Calculated properties

## Au2Cu2Sn (No. 127), neutral copper monovacancy, 30-atom supercell, referenced to the pure elements
r2SCAN results
remark: doubtful
defect formation enthalpy ΔHf: 0.08 eV

## YPt2Ga (No. 194)
PBEsol results
atomic volume: 18.3 Å^3/atom

## CrCo5 (Cm), (010) surface, 4.9 Å film
optB88-vdW results
remark: doubtful
electronic density of states near the Fermi level (within about 0.2 eV): 1.400 states/eV per atom
spin polarization near EF: -40.67 %
largest local spin magnetic moment μ_spin: 1.702 μB

## YS, (001) film, t ≈ 11 Å, outermost Y atoms replaced with Mn
PBEsol results
average nearest-neighbour interatomic distance: 2.508 Å
distance between the outermost atomic planes: 8.223 Å
distance from a substituent to the closest unsubstituted atom of the slab: 2.404 Å

## CuGeO3, neutral O vacancy (site 2 of 3) in a sheet, 30-atom cell
r²SCAN+rVV10 results
remark: not the ground state; doubtful
E_vac − E_CBM: 5.98 eV

## Ag2CuInS4 (No. 82), (100) face, film 11.2 angstroms in thickness
HSEsol results
electronic density of states near the Fermi level (within about 0.2 eV): 0.300 states/eV per atom

## VCr8 (I4/mmm)
LDA results
electronic density of states near the Fermi level (within about 0.2 eV): 0.608 states/eV per atom

## ScNiGe (No. 62), (010) face, film 6.1 angstroms in thickness
SCAN+rVV10 results
remark: doubtful: it includes the strain energy of another functional's geometry
surface formation energy: 2.10 J m⁻²

## Zr2Co2Al (No. 71), (010) face, film 15.6 angstroms in thickness
PBEsol results
surface formation energy: 2.28 J m⁻²

## NaCl-type CdS, calcium-on-cadmium substitution, 1 out of 16
r2SCAN results
ΔE_sub: -3.39 eV

## Cd2HgS3 (P3m1), (11-20) surface, 8.3 Å film
r2SCAN results
average nearest-neighbour interatomic distance: 2.486 Å
film thickness t from the outermost nuclear positions: 6.762 Å
minimum atomic pair distance r_min: 2.471 Å

## La4In3GaO12 (No. 2)
r2SCAN results
atomic volume: 13.6 Å^3/atom

## Pt3Bi4Te2 (P31m), (10-10) surface, 12.2 Å film
HISS results
remark: doubtful: it includes the strain energy of another functional's geometry
surface formation energy: 0.65 J m⁻²

## FeAl6Ge2 (No. 189), (10-10) face, film 5.8 angstroms in thickness
PBEsol results
electronic density of states near the Fermi level (within about 0.2 eV): 0.420 states/eV per atom

## PbB4O7 (No. 31), sulfur-on-oxygen substitution (site 1 of 4), 1 out of 28
HSE06 results
calculated largest gap near EF: 4.692 eV
calculated HOMO-LUMO gap: 4.692 eV

## ZrNb3Al2C2 (No. 156), (11-20) face, film 6.3 angstroms in thickness
HSE06 results
electronic density of states near the Fermi level (within about 0.2 eV): 0.440 states/eV per atom

## SrAuP (I-4m2), (100) surface, 8.6 Å film
LDA results
remark: doubtful: it includes the strain energy of another functional's geometry
surface formation energy: 1.04 J m⁻²

## Mo2S2SeTe (No. 6), sheet, 3-layer
HSE06+D3(BJ) results
remark: doubtful
valence band maximum below the vacuum level: 4.19 eV

## Zr6In4AlGa (No. 139)
PBEsol results
formation energy: -0.43 eV/atom

## Hf3Ir2CuAl3 (P-62m), (10-10) surface, 12.4 Å film
r2SCAN results
remark: doubtful
electronic density of states near the Fermi level (within about 0.2 eV): 0.527 states/eV per atom

## Ti2SbTe2 (R-3m), neutral Te interstitial, 35-atom cell, from the pure elements
r²SCAN+D3(BJ)+SOC results
remark: doubtful: it includes the strain energy of another functional's geometry
defect formation enthalpy ΔHf: 1.99 eV

## Nb3VB4 (No. 7)
r2SCAN results
avg. distance from V to its 7 NNs: 2.377 Å
avg. distance from Nb to its 7 NNs: 2.403 Å

## Ba4GeBr4 (No. 12), neutral barium monovacancy (next to 4 Br and 2 Ge), 27-atom supercell, referenced to the pure elements
r2SCAN results
defect formation enthalpy ΔHf: 2.96 eV

## NbRu5NiAl5 (No. 119), neutral aluminum monovacancy (site 3 of 3), 24 atoms/cell
HISS results
electronic density of states near the Fermi level (within about 0.4 eV): 0.352 states/eV per atom